Q: What does r²SCAN give for layered perovskite Rb$_2$MgF$_4$?
A: The mean lattice thermal conductivity with one isotope of each element at 300 K by the Boltzmann equation in r2SCAN is 3.46 W/(m K) and the share of the heat-carrying phonons' scattering that is by four-phonon collisions at 300 K by the Boltzmann equation in r2SCAN is 10 %.

Task: estimate the r²SCAN result for orthorhombic La$_2$SnS$_5$ (space group Pbam).
Answer: mean lattice thermal conductivity with one isotope of each element at 300 K by the Boltzmann equation in r2SCAN 2.22 W/(m K) and share of the heat-carrying phonons' scattering that is by four-phonon collisions at 300 K by the Boltzmann equation in r2SCAN 9 %

Task: estimate the r²SCAN result for vysotskite (PdS) (space group P4$_2$/m).
Answer: mean lattice thermal conductivity with one isotope of each element at 300 K by the Boltzmann equation in r2SCAN 23.96 W/(m K) and share of the heat-carrying phonons' scattering that is by four-phonon collisions at 300 K by the Boltzmann equation in r2SCAN 13 %

Q: What does r²SCAN give for hexagonal BaCeN$_2$ (space group P6$_3$/mmc)?
A: The mean lattice thermal conductivity with one isotope of each element at 300 K by the Boltzmann equation in r2SCAN is 2.98 W/(m K) and the share of the heat-carrying phonons' scattering that is by four-phonon collisions at 300 K by the Boltzmann equation in r2SCAN is 9 %.

Task: estimate the r²SCAN result for orthorhombic PdPtS$_2$ (space group Pmmm) (temperature: 300).
Answer: mean lattice thermal conductivity with one isotope of each element at 300 K by the Boltzmann equation in r2SCAN 54.91 W/(m K), share of the lattice thermal conductivity that is tunnelling between modes at 300 K by the Boltzmann equation in r2SCAN 0.0 % and share of the heat-carrying phonons' scattering that is by four-phonon collisions at 300 K by the Boltzmann equation in r2SCAN 9 %

Task: estimate the r²SCAN result for orthorhombic PdPt$_3$S$_4$ (space group Cmmm) (temperature: 300).
Answer: mean lattice thermal conductivity with one isotope of each element at 300 K by the Boltzmann equation in r2SCAN 53.92 W/(m K), share of the lattice thermal conductivity that is tunnelling between modes at 300 K by the Boltzmann equation in r2SCAN 0.0 % and share of the heat-carrying phonons' scattering that is by four-phonon collisions at 300 K by the Boltzmann equation in r2SCAN 9 %

Q: What does r²SCAN give for trigonal BaSi$_2$B$_2$O$_8$ (space group P321) (temperature: 300)?
A: The mean lattice thermal conductivity with one isotope of each element at 300 K by the Boltzmann equation in r2SCAN is 6.42 W/(m K), the share of the heat-carrying phonons' scattering that is by four-phonon collisions at 300 K by the Boltzmann equation in r2SCAN is 17 % and the free path beyond which half of the heat is carried at 300 K by the Boltzmann equation in r2SCAN is 7.5 nm.

Task: estimate the r²SCAN result for SrPtRh2O6 (space group C2/c).
Answer: mean lattice thermal conductivity with one isotope of each element at 300 K by the Boltzmann equation in r2SCAN 16.77 W/(m K) and share of the heat-carrying phonons' scattering that is by four-phonon collisions at 300 K by the Boltzmann equation in r2SCAN 7 %